DFT results

SnZnSe<sub>2</sub> (tin zinc selenide) (R3m, rhombohedral) / vdW-DF2 / bulk modulus: 20 GPa
MgTl<sub>2</sub>O<sub>2</sub> (magnesium thallium oxide) (R-3m, rhombohedral) / r²SCAN+D3(BJ) / density: 9.292 g/cm³ / mean distance to the nearest neighbour: 2.305 Å / lattice constant a: 3.235 Å / lattice constant c: 27.50 Å / mean distance from the Mg site to its 6 nearest neighbours: 2.170 Å
LiYI<sub>4</sub> (lithium yttrium iodide) (P2/m, monoclinic) / r²SCAN+D3(BJ) / volume: 37.2 Å³/atom
Sc<sub>2</sub>Si<sub>4</sub>O<sub>11</sub> (P-1, triclinic) / HSE06+D3(BJ) / mean electron mass: 1.15 m_e
D019 GaFe<sub>3</sub> (P6<sub>3</sub>/mmc, hexagonal), (10-10) biaxial strain, ε<sub>∥</sub> = +1.6%, ε<sub>⊥</sub> = 0 / HSE06 / computed band gap: 0.00 eV
intermetallic Ni<sub>2</sub>Ga<sub>2</sub>Sn (P-3m1, trigonal), -1.5% isotropic strain within the (0001) plane / HSE03 (remark: without LO-TO splitting) / top optical phonon: 252 cm-1
HfTi5Mo2Ga4 (C2/m), +2.4% biaxial strain in the (001) plane, other dimensions held / PET-OMAD-S (machine-learned potential) / lowest optical phonon at the zone centre (negative if imaginary): 61.83 cm⁻¹
SnPtS4 (P-3m1) / LDA / mean electron mass: 0.43 m_e
intermetallic Fe<sub>5</sub>Ga (C2/m, monoclinic) / r2SCAN / density of states within about 0.2 eV of the Fermi level: 0.483 states/eV per atom / spin polarisation near the Fermi level: -22.49 % / largest spin moment on one atom: 2.726 μB
PbB<sub>2</sub>GeO<sub>6</sub> (R-3, rhombohedral) / MACE-MPA-0 (machine-learned potential) / elastic constant C44: 40.14 GPa / Poisson's ratio (Hill average): 0.304 / longitudinal speed of sound in a polycrystal: 5.745 km/s / transverse speed of sound in a polycrystal: 3.050 km/s / elastic Debye temperature: 451.3 K
hexagonal MgB<sub>2</sub>, applied [1-100]–[11-20] shear of +1.5% / r2SCAN (remark: without LO-TO splitting) / top optical phonon: 709 cm-1
RbMgAgTe<sub>2</sub> (rubidium magnesium silver telluride) (I-4m2, tetragonal), uniaxially strained by -1% along [001] / DD-r²SCANH / computed smallest direct gap: 2.982 eV
intermetallic MnInAl<sub>2</sub> (I4/mmm, tetragonal) / PBEsol (remark: without LO-TO splitting) / top optical phonon: 321 cm-1
Al<sub>3</sub>GaNAs<sub>3</sub> (P3m1, trigonal) / B3PW91 / computed smallest direct gap: 0.577 eV
intermetallic TaCu<sub>2</sub>Al (P4/mmm, tetragonal) / r2SCAN / energy of formation: -0.12 eV/atom
Sr<sub>2</sub>ZnPBi (P2<sub>1</sub>/m, monoclinic) / PET-OMAD-S+D3(BJ) (machine-learned potential) (remark: without LO-TO splitting) / top optical phonon: 378 cm-1
Ba<sub>3</sub>SrHf<sub>4</sub>O<sub>12</sub> (barium strontium hafnium oxide) (Amm2, orthorhombic) / PBEsol / lattice constant a: 8.250 Å / lattice constant b: 8.253 Å / lattice constant c: 8.316 Å / density: 8.244 g/cm³ / mean distance to the nearest neighbour: 2.209 Å / shortest distance from O to its first shell of neighbours: 2.069 Å
L12 Pd<sub>3</sub>Pt / LDA / lowest optical phonon at the zone centre (negative if imaginary): 143.7 cm⁻¹
Al<sub>3</sub>P<sub>2</sub>Sb (I-4m2, tetragonal), uniaxially strained by -1% along [001] / PBEsol (remark: without LO-TO splitting) / top optical phonon: 410 cm-1
HfPdCuIn (F-43m), +1.5% biaxial strain in the (110) plane / LDA (VWN) / density of states within about 0.2 eV of the Fermi level: 0.407 states/eV per atom / mean Fermi velocity: 5.051 10⁵ m/s
Cs (R-3m, rhombohedral) / HSE06 / density of states within about 0.2 eV of the Fermi level: 1.065 states/eV per atom / mean Fermi velocity: 6.439 10⁵ m/s
intermetallic MoNiAl<sub>2</sub> (Fm-3m, cubic), +3% isotropic strain within the (001) plane / HSE03 / lowest optical phonon at the zone centre (negative if imaginary): 168.5 cm⁻¹
HfTaSi (P4/nmm) / PBEsol / energy of formation: -0.70 eV/atom
VH<sub>4</sub>O<sub>2</sub>Cl<sub>2</sub> (C2/m, monoclinic) / PBEsol+SOC (remark: not the ground state) / largest spin moment on one atom: 2.604 μB / largest orbital moment on one atom, in size: 0.035 μB
TaMo<sub>2</sub>VSi<sub>4</sub> (tantalum molybdenum vanadium silicide) (Pmm2, orthorhombic) / PBEsol / bulk modulus: 197 GPa
HfTaCoNi (Amm2) / r2SCAN / volume: 14.9 Å³/atom
Al<sub>2</sub>GaP<sub>2</sub>As (I-4m2, tetragonal) / r2SCAN / volume: 21.2 Å³/atom
Mg<sub>6</sub>SeTe<sub>5</sub> (R3, rhombohedral) / PBEsol / lowest optical phonon at the zone centre (negative if imaginary): 38.38 cm⁻¹
Na<sub>2</sub>YAgBr<sub>6</sub> (sodium yttrium silver bromide) (R3, rhombohedral) / PBEsol (remark: doubtful) / hole mass (harmonic mean over directions): 3.648 m_e
CdZnSSe (R3m) / PBEsol / volume: 23.6 Å³/atom
Rb<sub>2</sub>AuH<sub>5</sub> (rubidium gold hydride) (I4mm, tetragonal) / QSGW / computed smallest direct gap: 4.375 eV
Ca<sub>3</sub>PN<sub>3</sub> (P4/mmm, tetragonal) / HSEsol / elastic constant C33: 191.8 GPa / elastic constant C44: 68.08 GPa / Poisson's ratio (Hill average): 0.198 / longitudinal speed of sound in a polycrystal: 7.324 km/s / transverse speed of sound in a polycrystal: 4.492 km/s / elastic Debye temperature: 598.7 K